| formula | space group | case | theory | remark | result | expt. |
|---|---|---|---|---|---|---|
| Sr4Se3S | Pm-3m | neutral S interstitial, 32-atom cell, from the pure elements | PET-OMat-S (machine-learned potential) | - | energy of formation 0.90 eV | - |
| ordered CdS0.5Se0.5 | R-3m | - | optB88-vdW | - | average DOS within approximately ±0.4 eV of the Fermi level 0.132 states/eV per atom | - |
| BiSbSTe2 | R3m | - | PBE+D3(BJ) | - | mean atomic volume 29.4 Å^3/atom | - |
| ordered Ga0.5Al0.5N | Pmc21 | V_Al×, pure-element reservoirs, 32-atom supercell | DFT (PBEsol) | - | energy of formation 9.42 eV | - |
| ZrPtSi | F-43m | Li_i×, 24-atom simulation cell | r2SCAN meta-GGA | - | calculated largest eigenvalue gap in the neighborhood of the Fermi level 1.526 eV; calculated gap between the highest occupied and lowest unoccupied levels 0.000 eV | - |
| NbWS4 | - | V_S× (next to 2 Nb and 1 W) in a sheet, 36-atom simulation cell | r2SCAN meta-GGA | - | average DOS within approximately ±0.4 eV of the Fermi level 0.421 states/eV per atom | - |
| Fe3Ni | Fm-3m | - | WC | - | mean atomic volume 11.3 Å^3/atom | - |
| Al8BC5 | R-3m | - | DFT (PBEsol) | doubtful | average DOS within approximately ±0.4 eV of the Fermi level 0.169 states/eV per atom | - |
| ZrN (zirconium nitride) | P63/mmc | V_N×, 36-atom simulation cell | DFT (PBEsol) | - | average DOS within approximately ±0.4 eV of the Fermi level 0.291 states/eV per atom | - |
| GeSiO2S2 | C2 | Li_i×, 24-atom simulation cell | DFT (PBE) | - | calculated largest eigenvalue gap in the neighborhood of the Fermi level 1.303 eV; calculated gap between the highest occupied and lowest unoccupied levels 0.000 eV | - |
| Zr3NbC4(11-20) slab | R-3m | film 4.9 angstroms in thickness | r2SCAN meta-GGA | doubtful: it includes the strain energy of another functional's geometry | γ_surf 3.48 J/m^2 | - |
| KLaTi2O6 | Cm | In_Ti (site 2 of 2), 1 in every 6 substituted | DFT (PBE) | - | unit-cell edge length a 5.654 Å; cell parameter along the b axis 5.650 Å; lattice constant c 7.985 Å; average distance from the dopant site to its 6 nearest neighbors 2.151 Å; volume change per atom 3.736 % | - |
| MgNi2Ga | Fm-3m | - | DFT (PBEsol) | - | average DOS within approximately ±0.4 eV of the Fermi level 0.573 states/eV per atom | - |
| BiSb3Se4Te2 | - | V_Se× (site 1 of 4) in a sheet, pure-element reservoirs, 20-atom supercell | PET-MAD-S 1.6 (machine-learned potential) | - | energy of formation 1.40 eV | - |
| ZnCd7S2Se2Te4 | Pm | - | PET-OMat-S (machine-learned potential) | - | Hill shear modulus 15.27 GPa; E_VRH 40.78 GPa; maximum phonon frequency at Γ (simulation cell) 251.2 1/cm; mixing enthalpy with respect to R3m Cd4SSeTe2 and R3m Zn4SSeTe2 -2.804 meV per atom; polycrystalline Poisson's ratio ν (Hill average) 0.335; polycrystalline P-wave velocity 3.414 km s⁻¹ | - |
| corundum-type indium oxide(0001) slab | - | film 7.2 angstroms in thickness | DFT (PBEsol) | - | mean NN distance 2.067 Å; separation of the film's two opposite outermost atomic planes 4.906 Å; smallest interatomic separation 1.992 Å | - |
| W2As2IBr | Pm | - | r²SCAN+D3(BJ) | - | density 8.997 g cm⁻³; mean NN distance 2.599 Å; unit-cell edge length a 6.226 Å; cell parameter along the b axis 3.364 Å; lattice constant c 12.77 Å; angle between the a and c axes of the conventional cell 91.63 degrees | - |
| dhcp cobalt(0001) slab | P63/mmc | film 4.0 angstroms in thickness | r2SCAN meta-GGA | - | magnetic moment 1.77 Bohr magnetons per atom | - |
| 1T-palladium ditelluride | - | - | DFT (PBEsol) | - | average DOS within approximately ±0.4 eV of the Fermi level 0.481 states/eV per atom | - |
| ScInSi2O7 | C2 | Pb_In, 1 in every 4 substituted | DFT (PBEsol) | - | unit-cell edge length a 6.627 Å; cell parameter along the b axis 8.606 Å; lattice constant c 4.708 Å; average distance from the dopant site to its 6 nearest neighbors 2.354 Å; volume change per atom 1.384 % | - |
| ordered Al0.25Ga0.75N | P-43m | - | GFN1-xTB (tight binding) | - | B_0 98 GPa | - |
| HfNiSi | F-43m | - | DFT (PBEsol) | - | elastic modulus C44 93.66 GPa; polycrystalline Poisson's ratio ν (Hill average) 0.264; polycrystalline P-wave velocity 5.603 km s⁻¹; polycrystalline shear wave velocity 3.173 km s⁻¹; θ_D from the mean sound velocity 419.4 K | - |
| HfSiO4 (hafnium silicate) | I-4m2 | V_O×, biaxially strained by +1% in the (001) plane (ordered-cell indices), supercell of 24 atoms | DFT-LDA | - | calculated largest eigenvalue gap in the neighborhood of the Fermi level 3.475 eV; calculated gap between the highest occupied and lowest unoccupied levels 3.475 eV | undoped HfSiO4 (amorphous): band gap = 6.0 eV |
| rock-salt tin telluride(001) slab | - | film 12.5 angstroms in thickness | LDA+SOC | doubtful: it includes the strain energy of another functional's geometry | γ_surf 0.29 J/m^2 | - |